4H-SiC (P63mc), interstitial Au, 4H polytype, charge 0, spin 1/2, about C1 symmetry, nucleus: C with 4 Si at 1.79 to 1.90 Å, 1.79 Å from the atom with the most spin / r2SCAN on HSE06 geometries (remark: this charge is never the stable one; in a test radical the isotropic part was over 25% off the all-electron value) / isotropic ¹³C hyperfine coupling a 34.0 MHz / axial ¹³C hyperfine coupling b (A∥ = a + 2b) 5.02 MHz
diamond (C), substitutional Mg neighboring substitutional Ge, charge -1, spin 1/2, about Cs symmetry, nucleus: C with 3 C at 1.45 to 1.53 Å and 1 Mg at 1.84 Å, 2.25 Å from the atom with the most spin / DD-PBE0 on HSE06 geometries / isotropic ¹³C hyperfine coupling a 121 MHz / axial ¹³C hyperfine coupling b (A∥ = a + 2b) 38.8 MHz / net spin on the atom (in its Voronoi cell) 0.309 electrons